First-principles data

amorphous Si3N4 slab bearing 4.3 NH2 and 4.3 NH per square nanometer of surface, etch step (*N)2(*NH)SiF + HF(g) + HF(g) → (*N)2SiF2 + *NH2 + HF(g) (HF breaking the Si-N back bond (to *NH), with a second HF as the proton's relay), at the Si that starts bonded to F at 1.61, N at 1.70, N at 1.78 and N at 1.82 Å, whose 1.70 Å bond breaks, 1.16 nm² cell
functional: HSE06-D3(BJ)//r²SCAN+rVV10
remark: not checked against measurements; one patch of a glass that a learned potential made; one site of one small amorphous model; other bonds change too; the surface is metastable, as it has a lower form
reaction energy (from the separated reactants to the separated products, at the best site found): 1.23 eV

the reaction RuCl2(CO)3* + Al* → RuCl(CO)3* + AlCl* on Al/Ru-terminated RuAl(110)
functional: r²SCAN+rVV10//rev-vdW-DF2
remark: this method puts whole depositions too far uphill; the slab's lower magnetic state isn't used
reaction energy (each species adsorbed separately): -1.22 eV

Si0.5Ge0.5(100)-(2×1), with one Cl on each dimer atom, etch step (*Si)2SiCl2 + Cl(g) → (*Si)SiCl3 + *Si• (Cl• breaking the Si-Si back bond; once the site has reacted with 1 Cl2), at a site where one Si atom starts bonded to Cl at 2.04, Cl at 2.06, Si at 2.33, Si at 2.34 Å, 1.22 nm² cell
functional: r²SCAN+rVV10
remark: not checked against measurements; includes the strain of a crowded layer; one random arrangement of the alloy; the path was followed in a higher electronic state; without the halogen atom's spin-orbit coupling
reaction energy (from the separated reactants to the product): -2.29 eV

Ge(110), with one F on each top Ge atom, etch step (*Ge)(*GeF)2GeF + F(g) → (*GeF)2GeF2 + *Ge• (F• breaking the Ge-Ge back bond), 1.36 nm² cell
functional: r²SCAN+rVV10
remark: not checked against measurements
reaction energy (from the separated reactants to the product): -3.03 eV

CH2CH2I* → C2H4* + I* on Pt(111)
functional: rev-vdW-DF2
remark: not checked against measurements
reaction energy (each species adsorbed separately): -1.43 eV

amorphous ZnSnO3, reaction Zn-O + NH3 → Zn-NH2 + H-O of one molecule with one Zn-O bond, at one 2.1 Å bond picked as typical, with the attacked Zn bonded to 6 O, and the leaving O to 3 Zn and 1 Sn at angles of 89°, 107° and 148° to the bond
functional: r²SCAN+rVV10
remark: this method missed its lab check on reaction energies; a learned potential made the glass; other bonds change too; the search is unsure in glasses with a metal; the energy may include a settling of the glass
reaction energy (from the free gas and the empty glass, negative if favourable): 1.42 eV

surface reaction HCOOH(ads) → HCOO(ads) + H(ads) on Cp-covered Ru(0001) (1.9 Cp nm⁻²), 1.59 nm² cell
functional: optB88-vdW//rev-vdW-DF2
remark: not checked against measurements
reaction energy (each species adsorbed separately): -1.36 eV

hydroxylated beta-Ga2O3 (010) surface with 5.8 terminal and 5.8 bridging OH groups per square nanometre, reaction O-H* + In(NMe2)3 → O-In(NMe2)2* + HNMe2 (first ligand exchange), 1.37 nm² cell
functional: HSE06-D3(BJ)//r²SCAN+rVV10
remark: not checked against measurements
reaction energy (from the separated reactants to the separated products): -1.74 eV
reaction energy (from the separated reactants to the separated products, at the best site found): -2.70 eV
reaction energy (from the separated reactants to the adsorbed products, before desorption): -1.83 eV
desorption energy of the gaseous product: 0.08 eV

loss of one F ligand from Al(CH3CH(CH2)CH3)F2* to form Al(CH3CH(CH2)CH3)F* and F* on NiAl(100) with Al termination
functional: r²SCAN+rVV10//rev-vdW-DF2
remark: this method puts whole depositions too far uphill
reaction energy (each species adsorbed separately): 0.18 eV

non-crystalline Zr2Al2O7, reaction Al-O + H2 → Al-H + H-O of one molecule with one Al-O bond, mean over 3 typical bonds
functional: r²SCAN+rVV10
remark: this method missed its lab check on reaction energies; a learned potential made the glass; the search is unsure in glasses with a metal; many such bonds gave no path; at some sites the attacked bond doesn't fully break
reaction energy (from the free gas and the empty glass, negative if favourable): 1.32 eV

SiH2Cl2* dissociation into SiHCl2* and H* on Si-terminated Mo3Si(110) with 17.7 preadsorbed Mo atoms per nm², 1.35 nm² cell
functional: r²SCAN+rVV10//rev-vdW-DF2
remark: not checked against measurements; an adsorbed state may be short-lived; it may split as it lands
reaction energy (each species adsorbed separately): -2.66 eV

reaction Al(CH3CH(CH2)CH3)(EtCp)* → Al(CH3CH(CH2)CH3)* + (EtCp)* on Al-terminated Ni2Al3(10-11)
functional: optB88-vdW//rev-vdW-DF2
remark: this method puts whole depositions too far uphill; an adsorbate's ring lies on the surface, and has nearly left its metal
reaction energy (each species adsorbed separately): -0.90 eV